Computed values

formula; space group; functional; optical absorption per unit volume of a small spherical particle in water between 400 and 700 nm [μm²/μm³]; optical absorption per unit volume of a small spherical particle in water between 700 and 1350 nm [μm²/μm³]
Pd7SbTe2; I4/mmm; r²SCAN; 26; 6.2
La₂YPt₄Ga₃; P-4m2, tetragonal; r²SCAN; 21; 7.0
cubic Yb₄As₃; -; r²SCAN; 8.4; 3.9
Ru₂ZnSi₂; P4/mbm, tetragonal; r²SCAN; 14; 8.3
Sr₂Zn₃Al₄Si; P-4m2, tetragonal; r²SCAN; 11; 6.5
Pd₄Au₃In₄; Immm, orthorhombic; r²SCAN; 23; 3.8
UIrPt₄; F-43m, cubic; r²SCAN; 12; 3.0
Nb2WFe; P4/mmm; r²SCAN; 10; 4.4
L10 FePt; P4/mmm, tetragonal; r²SCAN; 12; 6.0
ScPTe; Pnma; r²SCAN; 8.0; 2.1
BaSc₂Bi₂S; P4/mmm, tetragonal; r²SCAN+rVV10; 14; 7.7
Cu5Au6Si; Immm; r²SCAN; 27; 1.9